revPBE gives a sheet of VSn2S6 a work function φ of 5.93 eV.